DFT results

compound & method & remark & result \\
\hline
single Pt atom on free-standing ML 1T-HfSe$_{2}$ with a top-bottom Se vacancy pair at the shortest possible separation & HSE06+rVV10 on r²SCAN+rVV10 geometries & the same calculation in r2SCAN+rVV10 missed its lab check; may not be converged; the empty opening is metastable & saddle-point energy for permeation through the sheet, relative to an adatom on the pristine sheet -1.82 eV \\
one Br atom on free-standing graphene with a six-atom hole (one ring) whose 6 rim atoms are replaced by O & rev-vdW-DF2 on r²SCAN+rVV10 geometries & r2SCAN+rVV10 missed the one such barrier measured; partly strain, at r2SCAN+rVV10's lattice constant & saddle-point energy for passage through the sheet, relative to the pristine-sheet adatom 1.25 eV \\